First-principles data

When an O atom (bonded to 2 In and 1 Ga; to 2 In and 2 Ga without the defect; 3.52 Å from the defect) at an O vacancy holding one H (charge -1; as H on metal; the missing O was bonded to 4 In; nearest metals In at 2.0 Å, In at 2.1 Å, In at 2.2 Å, In at 2.8 Å and Ga at 3.3 Å) in a-InGaO (In:Ga = 1:2) is calculated with r2SCAN (remark: not checked against measurements; a learned potential made the glass; metals trap two of the electrons, and in HSE06 such forms are almost never as stable as charge +1; without the cell's charged background, about 0.2 eV higher per unit of positive charge; with the core hole its sign may differ), the initial-state O 1s binding-energy shift (relative to its element's mean in the defect-free film) is -0.23 eV and the initial-state O 1s binding-energy shift (relative to the same atom without the defect) is -0.47 eV.